DFT results

Zr single atom on a free-standing 1H-MoSe2 monolayer with a single O-for-Se substitution in the top Se layer, adsorption geometry, approach from the underside | r²SCAN+rVV10 (remark: this method missed its lab check) | h above the central plane of the sheet -3.28 Å
one zirconium atom on an unsupported 1T-phase HfS2 monolayer with one sulfur vacancy on the upper side, adsorption geometry, approach from the underside | r²SCAN+rVV10 (remark: this method missed its lab check) | h above the central plane of the sheet -2.24 Å
one Pb atom on free-standing monolayer 1H-WSe2 with O in place of one Se of the upper face, where it lands from below | r²SCAN+rVV10 (remark: this method missed its lab check) | h above the central plane of the sheet -4.51 Å
one Zr atom on free-standing monolayer 1H-WS2 with O in place of one S of the upper face, where it lands from above | r²SCAN+rVV10 (remark: this method missed its lab check) | h above the central plane of the sheet 2.36 Å